DFT results

Calculations on a free-standing 2H-MoSe₂ monolayer with one Mo atom replaced by vanadium and one H atom adsorbed beside it with HSE06 hybrid DFT (remark: the same atoms are lower as another defect; such sites, shapes and spins missed their lab check) yield a dNN(V–H), q = -1 of 2.17 angstrom, a Bader charge of V for the defect in charge state -1 of 1.32 e, a dNN(H–Se), q = -1 of 1.50 angstrom and a Bader charge of H for the defect in charge state -1 of -0.06 e.